Computed values

* hydrogenated a-SiCN containing 39 atom % H (Si36N22C28H54 supercell), reaction Si-N + HCl → Si-Cl + H-N of one molecule with one Si-N bond, cleavage of one typical 1.77 Å bond between the attacked Si (bonded to 3 N, 1 C) and N (bonded to 3 Si, at 118° and 122° to the cleaved bond): r2SCAN+rVV10 (remark: this method missed its lab check on reaction energies; the glass is a bond-switching model) Gibbs free energy of reaction at 25 °C with each gas at 1 bar -0.19 eV, Gibbs free energy of reaction at 400 °C with each gas at 1 bar 0.40 eV, Gibbs free energy of reaction at 900 °C with each gas at 1 bar 1.16 eV